{"compound": "Ag2MgHgF6", "space_group": "R-3", "method": "r²SCAN", "lowest q = 0 optical phonon frequency ν_opt (minus sign if imaginary) [1/cm]": 29.64, "average ε∞": 2.959, "orientationally averaged refractive index in the long-wavelength limit": 1.720}
{"compound": "YRu₂SiP", "space_group": "I4mm, tetragonal", "method": "MACE-MPA-0 (machine-learned potential)", "lowest q = 0 optical phonon frequency ν_opt (minus sign if imaginary) [1/cm]": 111.0}
{"compound": "Mg₃SeTe₂", "space_group": "I-4m2, tetragonal", "method": "PET-MAD-S 1.6+D3(BJ) (machine-learned potential)", "lowest q = 0 optical phonon frequency ν_opt (minus sign if imaginary) [1/cm]": 52.82, "mean phonon thermal conductivity κph at a temperature of 300 K [W/m·K]": 11.09, "lattice thermal conductivity perpendicular to the c axis at 300 K [W/m·K]": 12.24, "direction-averaged lattice contribution to the thermal conductivity at 300 K with every element isotopically pure [W/m·K]": 11.69}
{"compound": "Ca₂Rh₃Ni", "space_group": "R-3m, rhombohedral", "system": "+1% uniaxial strain parallel to [1-100]", "method": "PET-OMat-S (machine-learned potential)", "lowest q = 0 optical phonon frequency ν_opt (minus sign if imaginary) [1/cm]": 101.2}
{"compound": "Li₂RuIn", "space_group": "F-43m, cubic", "method": "HSE12", "lowest q = 0 optical phonon frequency ν_opt (minus sign if imaginary) [1/cm]": 173.5}
{"compound": "CsCaP", "space_group": "P4/nmm, tetragonal", "method": "PET-OMat-S (machine-learned potential)", "lowest q = 0 optical phonon frequency ν_opt (minus sign if imaginary) [1/cm]": 49.42}
{"compound": "Sr₃Bi₂Se₄Te₂", "space_group": "R-3m, rhombohedral", "method": "rVV10", "lowest q = 0 optical phonon frequency ν_opt (minus sign if imaginary) [1/cm]": 22.53}
{"compound": "YAu₅", "space_group": "F-43m, cubic", "method": "SevenNet-0 (machine-learned potential)", "lowest q = 0 optical phonon frequency ν_opt (minus sign if imaginary) [1/cm]": -34.21}
{"compound": "Hg2SnGeP4", "space_group": "I-4", "method": "PET-MAD-S 1.6 (machine-learned potential)", "lowest q = 0 optical phonon frequency ν_opt (minus sign if imaginary) [1/cm]": 41.13}
{"compound": "VWRhAg", "space_group": "Pmmm, orthorhombic", "method": "r²SCAN", "lowest q = 0 optical phonon frequency ν_opt (minus sign if imaginary) [1/cm]": 87.03}
{"compound": "Ba₂ZnSeO₆", "space_group": "Fm-3m, cubic", "method": "AM05", "lowest q = 0 optical phonon frequency ν_opt (minus sign if imaginary) [1/cm]": 129.8}
{"compound": "BeCd2Zn2Te5", "space_group": "R3m", "system": "on the lattice of BeHg2Zn2Te5", "method": "PET-OMat-S (machine-learned potential)", "lowest q = 0 optical phonon frequency ν_opt (minus sign if imaginary) [1/cm]": 24.99}